Q: What does r2SCAN+rVV10 give for NiBi2PtO6 [R3]?
A: The highest spin magnetic moment among all atomic sites is 1.637 μ_B.

Task: estimate the GGA-PBEsol result for the (11-20) surface of HoTlSe2 [R-3m] (4.1 Å film).
Answer: highest spin magnetic moment among all atomic sites 3.763 μ_B

Q: What does HISS give for a (100)-oriented MoCs2OBr5 surface [I4mm] (7.5 Å film)?
A: The highest spin magnetic moment among all atomic sites is 0.505 μ_B.

Task: estimate the HISS result for GeCr2VSe6 [R3] (remark: doubtful: the cells may be in different spin or electronic states, so their differences needn't come from the stated change).
Answer: highest spin magnetic moment among all atomic sites 3.206 μ_B